First-principles data

Calculations on a sheet of VMn3O8 [R-3m] (2 layers) with PBE yield a work function of 6.71 eV.

With revPBE, we obtain for a (110)-oriented surface of Rb2NaCoF6 [Fm-3m, No. 225] (6.1 Å film) (remark: doubtful: the cell isn't fully relaxed) a work function of 5.24 eV.

Calculations on a (11-20)-oriented surface of CoCuGa3 [P3m1, No. 156] (4.1 Å film) with PBE yield a work function of 4.44 eV.

With LDA, we obtain for the (101) surface of Na2Au [I4/mcm] (6.5 Å film) a work function of 2.87 eV.

With RPBE, we obtain for a (110) film of InN (about 8 Å thick) a work function of 4.24 eV.

With LDA, we obtain for a (11-20)-oriented surface of AlCu [P-6m2, No. 187] (6.9 Å film) a work function of 4.34 eV.

With BLYP, we obtain for the (110) surface of Fe4Co [I4/m] (13.5 Å film) a work function of 3.34 eV.

Calculations on an ultrathin sheet of VSnS4 [P2/m, No. 10] (3 layers) with r²SCAN (remark: doubtful) yield a work function of 6.28 eV.